Simulation summary

1. AlN3Zr2 in I4/mmm, tetragonal: DFT-PBEsol crystallographic density D_x 6.389 g/cm3, mean nearest-neighbour distance 2.116 Å, a-axis lattice constant 3.134 Å, unit cell dimension c 13.31 Å, average Al-site bond length (6 nearest neighbors) 2.148 Å